Calculated properties

[PET-OMAD-S (machine-learned potential)] Fe1 Mn1 Ni1 (space group P3m1, #156), shear strain of +5.4% between the [0001] and [1-100] directions: strain energy Es = 11.25 meV per atom, shear stress = 6.688 GPa